Computed values

At the HSE06 hybrid DFT level, P on Si's site with added H near the interface of SiO2 on Si(001) (model 3) (0.3 Å into the Si from interface 1) (remark: one site in one model; the passivant doesn't stay bonded at the defect; not checked against measurements) shows a binding energy (positive if bound) relative to interstitial H 8.3 Å into the Si (Fermi level at the VBM of Si) of 1.45 eV, a binding energy (positive if bound) relative to interstitial H 8.3 Å into the Si (Fermi level at mid-gap of Si) of 2.57 eV and a binding energy (positive if bound) relative to interstitial H 8.3 Å into the Si (Fermi level at the CBM of Si) of 2.92 eV.